## cubic In2O3 (space group Ia-3) in which Ta replaces 1.56% of the In atoms (4.8×10²⁰ cm⁻³), charge-neutral periodic doping, site bonded to 6 oxygen atoms, cell fixed to the undoped r2SCAN lattice, dopant site symmetry 2, no spin-orbit interaction
LAK on r2SCAN geometries results
remark: not checked against measurements; another form is close in energy, and other methods may prefer it
centre of the Ta d level in the conduction band measured from the top of the valence band: 4.48 eV
onset of the Ta d band within the conduction band, measured from the valence band top: 4.12 eV
top of the Ta-derived d level resonant in the conduction band, referenced to Ev: 5.20 eV
occupancy of the Ta d level in the conduction band: 0.0 %
Ta site-projected character of the CB-resonant Ta d state: 49 %